Calculated properties

Formula & Space group & Case & Theory & Result \\
\hline
Al₂VO₅(001) surface & No. 63 & 4.8 Å thick & DFT (PBEsol) & electronic density of states near the Fermi level (within about 0.2 eV) 0.573 states/eV per atom; spin polarization near the Fermi level 100 %; highest spin magnetic moment among all atomic sites 0.745 Bohr magnetons \\
Hf8C3N2 & C2/m & neutral C vacancy (site 2 of 2), 26-atom cell & HSE06 hybrid DFT & electronic density of states near the Fermi level (within about 0.4 eV) 0.404 states/eV per atom \\